[r²SCAN+rVV10] antimony arsenide (Pmna, #53): density = 5.96 g/cm³, energy above competing phases = 39 meV/atom, cohesive energy = 2.90 eV/atom, states at Fermi level = 0.10 per eV per atom [measured: SbAs (hexagonal, R-3m): density 6 g/cm³ (298 K)]
[r2SCAN] In2GeSe2 (R3m, #160): density = 5.23 g/cm³, energy above competing phases = 3 meV/atom, cohesive energy = 3.29 eV/atom
[r2SCAN] Mn2BeAs2 (P42/nmc, #137): density = 4.99 g/cm³, energy above competing phases = 88 meV/atom, cohesive energy = 3.48 eV/atom
[r2SCAN] Fe5ZnAl9 (I4, #79): density = 5.12 g/cm³, energy above competing phases = 50 meV/atom, cohesive energy = 4.00 eV/atom, states at Fermi level = 0.38 per eV per atom
[r²SCAN+D4] Y2Sb6Si2B9N9Te6 (P3, #143): density = 4.29 g/cm³, energy above competing phases = 35 meV/atom
[r²SCAN+U] CuFeSc2O5 (P-6m2, #187): density = 4.45 g/cm³, energy above competing phases = 27 meV/atom
[r²SCAN+rVV10] W3RhP2 (P21/m, #11): density = 14.28 g/cm³, energy above competing phases = 220 meV/atom, cohesive energy = 6.56 eV/atom, states at Fermi level = 0.57 per eV per atom
[r2SCAN] lanthanum monofluoride (P-3m1, #164), no spin: density = 5.69 g/cm³, cohesive energy = 5.35 eV/atom, states at Fermi level = 0.563 per eV per atom
[r2SCAN] Li2MgTc2O6 (P21, #4): density = 4.85 g/cm³, cohesive energy = 5.16 eV/atom
[r2SCAN] Ga5Si (Cmce, #64), no spin: density = 5.40 g/cm³, cohesive energy = 3.10 eV/atom, states at Fermi level = 0.143 per eV per atom
[r2SCAN] Al3O4 (P-3m1, #164): density = 2.94 g/cm³, energy above competing phases = 395 meV/atom, cohesive energy = 5.92 eV/atom, states at Fermi level = 0.11 per eV per atom
[r²SCAN+U+rVV10] Bi2FeO5 (I41/a, #88): density = 8.44 g/cm³, energy above competing phases = 54 meV/atom
[r2SCAN] G-phase MnAl12: density = 3.03 g/cm³, energy above competing phases = 3 meV/atom, cohesive energy = 3.63 eV/atom, states at Fermi level = 0.29 per eV per atom
[r²SCAN+U] Co2GaF7 (P-1, #2): density = 4.61 g/cm³, energy above competing phases = 12 meV/atom
[r2SCAN] TiCo3B2 (R-3m, #166): density = 7.27 g/cm³, cohesive energy = 5.64 eV/atom, states at Fermi level = 0.492 per eV per atom
[r2SCAN] NbFe2Rh3 (C2/m, #12): density = 10.13 g/cm³, energy above competing phases = 111 meV/atom, cohesive energy = 5.62 eV/atom, states at Fermi level = 0.86 per eV per atom